DFT results

gaseous Se(SiMe3), name: (trimethylsilyl)selenium
functional: ωB97M-V without VV10//ωB97X-D3(BJ)
dipole moment: 1.99 D

LiPd₂Tl [#139], crystal structure from r2SCAN
functional: r²SCAN + Boltzmann transport with a constant mean free path
remark: not checked against measurements
three-axis average of the transverse orbital MR at a field-mean free path product of 100 T nm: 0.62 %
three-axis average of the transverse orbital MR at a field-mean free path product of 1000 T nm: 21 %
orbital Δρ_∥/ρ_0 averaged over three axes at Bℓ = 100 T·nm: 0.34 %
orbital Δρ_∥/ρ_0 averaged over three axes at Bℓ = 1000 T·nm: 9.4 %